{"compound": "HfF₄(100) slab with one more HfF₄ unit", "system": "reaction Hf(CH3)2* + 2 F* → HfF2(CH3)2(g) at the added Hf atom (originally bonded to 6 F), lateral cell area of 1.52 nm²", "method": "RPBE//r2SCAN+rVV10", "remark": "not checked against measurements", "desorption energy of the etch product [eV]": -0.94}
{"compound": "non-crystalline HfF₄", "system": "reaction HfI4* → Hf vacancy + HfI4(g) at a top Hf atom (originally bonded to 6 F), lateral cell area of 1.39 nm²", "method": "ωB97M-V//r2SCAN+rVV10", "remark": "not checked against measurements; a state may be metastable; one site of one small amorphous model", "desorption energy of the etch product [eV]": 1.99}
{"compound": "α-AlF3(11-20)", "system": "reaction Al(NH3)* + 3 F* → Al vacancy + AlF3(NH3)(g) at a top Al atom (originally bonded to 5 F), 1.39 nm² cell", "method": "RPBE//r2SCAN+rVV10", "remark": "not checked against measurements", "desorption energy of the etch product [eV]": 2.30}
{"compound": "amorphous HfO₂ with 6.7 F/nm²", "system": "reaction HfCl* + 3 F* → Hf vacancy + HfF3Cl(g) at a top Hf atom (originally bonded to 5 F and 1 O), lateral cell area of 1.19 nm²", "method": "RPBE//r2SCAN+rVV10", "remark": "not checked against measurements; one patch of a glass that a learned potential made; the surface is metastable, as it has a lower form", "desorption energy of the etch product [eV]": 1.26}
{"compound": "InF₃(011̄2) surface", "system": "reaction In(CH3)3* → In vacancy + In(CH3)3(g) at a top In atom (originally bonded to 6 F), lateral cell area of 1.17 nm²", "method": "rev-vdW-DF2//r2SCAN+rVV10", "remark": "not checked against measurements; a state may be metastable", "desorption energy of the etch product [eV]": 1.89}
{"compound": "bare amorphous Al₂O₃ surface", "system": "reaction Al(Me2amd)3* + 3 H* (on O) → Al vacancy holding 3 H + Al(Me2amd)3(g) (Me2amd = N,N'-dimethylacetamidinate) at a top Al atom (originally bonded to 3 O), lateral cell area of 1.11 nm²", "method": "ωB97M-V//r2SCAN+rVV10", "remark": "not checked against measurements; a state may be metastable; crowded by its periodic images; one patch of a glass that a learned potential made", "desorption energy of the etch product [eV]": 3.34}
{"compound": "clean bixbyite In₂O₃(111)", "system": "reaction InCl3(py)2* + 3 H* (on O) → In vacancy holding 3 H + InCl3(py)2(g) (py = pyridine) at a top In atom (originally bonded to 5 O), lateral cell area of 1.78 nm²", "method": "r2SCAN+rVV10", "remark": "not checked against measurements; a state may be metastable", "desorption energy of the etch product [eV]": 3.02}
{"compound": "fluorinated β-Ga₂O₃ (010) surface with an F coverage of 11.6 nm⁻²", "system": "reaction Ga(OCH3)3* → Ga vacancy + Ga(OCH3)3(g) at a top Ga atom (originally bonded to 3 F and 2 O), lateral cell area of 1.37 nm²", "method": "RPBE//r2SCAN+rVV10", "remark": "not checked against measurements; a state may be metastable; the surface is metastable, as it has a lower form", "desorption energy of the etch product [eV]": 2.24}